First-principles data

Q: What does HISS give for P substituting for S (site 1 of 3) in a sheet of InAlS3 (1 in 24)?
A: The calculated widest gap in the density of states around EF is 2.314 eV, the calculated energy gap between occupied and unoccupied states is 2.314 eV, the M_tot per cell is 1 μ_B and the maximum spin magnetic moment on a single atom is 0.502 μ_B.

Q: What does r2SCAN meta-GGA give for germanium on the nitrogen site in hexagonal Hf2N2Se (#194) (1 of 16 replaced) (remark: doubtful)?
A: The calculated widest gap in the density of states around EF is 0.375 eV.